DFT results

compound, symmetry, case, theory, result
MoWSe₄, R3m, carriers: holes, "HSE06 with spin-orbit coupling where it matters, averaged at 300 K", mean hole mass in HSE06 0.81 mₑ
MoWS₄, P-6m2, -, "HSE06 with spin-orbit coupling where it matters, averaged at 300 K", mean hole mass in HSE06 0.82 mₑ
MoZnN₂, P6₃mc, carriers: both, "HSE06 with spin-orbit coupling where it matters, averaged at 300 K", mean hole mass in HSE06 0.59 mₑ
Ba6ZnSn3Nb2O18, I4/mmm, carriers: holes, "HSE06 with spin-orbit coupling where it matters, averaged at 300 K", mean hole mass in HSE06 0.70 mₑ
Sr₂BaSb₂, P-3m1, -, "a calculation of masses (PBEsol's bands fitted to HSE06's, with spin-orbit coupling)", "mean hole mass in HSE06 0.72 mₑ; complexity factor of the holes in HSE06 1.7; density-of-states mass of the holes in HSE06 1.02 mₑ; hole mass in HSE06, in the lightest direction 0.31 mₑ; hole mass in HSE06, in the heaviest direction 2.09 mₑ; least vertical distance from the holes' band to the next, near its edge, in HSE06 0.35 eV"
chalcopyrite ZnSiAs2, I-42d, carriers: holes, "a calculation of masses (PBEsol's bands fitted to HSE06's, with spin-orbit coupling)", "mean hole mass in HSE06 0.37 mₑ; hole mass in HSE06, in the lightest direction 0.28 mₑ; hole mass in HSE06, in the heaviest direction 0.44 mₑ; density-of-states mass of the holes in HSE06 0.35 mₑ; assured density-of-states mass of the holes in HSE06 0.35 mₑ; complexity factor of the holes in HSE06 0.90"